Formula & Space group & System & Method & Result & expt. \\
\hline
2H-CuAlO2 & No. 194 & aluminum-site mercury, -1% biaxial strain in the (0001) plane, 1/8 doping & DFT-PBEsol & lattice constant a 2.821 Å; lattice constant c 11.49 Å; mean distance from the doped site to its 6 nearest neighbours 2.143 Å; change in volume per atom 1.481 % & - \\
spinel MgIn2O4 & Fd-3m & - & DFT (r2SCAN) & lattice constant a 8.945 Å & a = 8.81 Å (spinel) \\
AlAgCu2 & No. 10 & - & DFT-PBE & lattice constant a 4.579 Å; lattice constant b 2.829 Å; lattice constant c 4.619 Å; β of the conventional cell 107.5 ° & - \\
Sr2TiNbO6 & No. 123 & - & DFT-PBE & lattice constant a 5.657 Å; lattice constant c 4.015 Å & - \\
C15 ZrMo2 & Fd-3m & Hf substituting for Zr, 12.5% Hf & DFT (r2SCAN) & lattice constant a 7.590 Å; mean distance from the doped site to its 16 nearest neighbours 3.176 Å; change in volume per atom -0.289 % & - \\
Ti3Nb2N5 & No. 12 & - & DFT-PBEsol & lattice constant a 10.09 Å; lattice constant b 3.014 Å; lattice constant c 7.398 Å & - \\
PtPdSi & No. 216 & - & DFT-PBE & lattice constant a 5.730 Å & - \\
GaBNSb & No. 160 & - & rev-vdW-DF2 & lattice constant a 3.494 Å; lattice constant c 17.46 Å & - \\
Co3Cu & No. 187 & cobalt-site nickel (next to 12 Co), 3.7% Ni substitution & DFT-PBE & lattice constant a 2.498 Å; lattice constant c 8.225 Å; mean distance from the doped site to its 12 nearest neighbours 2.479 Å; change in volume per atom -0.220 % & - \\
ordered Ta0.5Nb0.5N & No. 25 & nitrogen-site carbon (site 2 of 4), substitution level 1/12 & DFT-PBEsol & lattice constant a 2.939 Å; lattice constant b 8.579 Å; lattice constant c 5.087 Å; mean distance from the doped site to its 6 nearest neighbours 2.217 Å; change in volume per atom 0.356 % & - \\
MoNi4 & No. 87 & - & DFT-PBEsol & lattice constant a 5.650 Å; lattice constant c 3.511 Å; density 9.800 g/cm³; mean distance to the nearest neighbour 2.500 Å; shortest distance between two atoms 2.498 Å & a = 5.683, c = 3.592 Å (β, tetragonal) \\
ordered SnS1.75Se0.25 & No. 160 & tin-site antimony (next to 6 S), substitution level 1/8 & DFT-PBE & lattice constant a 7.519 Å; lattice constant c 18.30 Å; mean distance from the doped site to its 6 nearest neighbours 2.663 Å; change in volume per atom 0.395 % & - \\